{"compound": "initially clean Mo(110) with 10.7 N atoms added per nm²", "system": "recoil ejection of N from the surface, kick along the outward normal to the N atom, which has 3 N-Mo bonds to the surface and lies 0.33 Å below the highest atom, 0.84 nm² cell at 0 K", "method": "r2SCAN molecular dynamics", "remark": "not checked against measurements", "outward kinetic energy of escaped nitrogen (estimated, 10.2 eV recoil) [eV]": 0.56}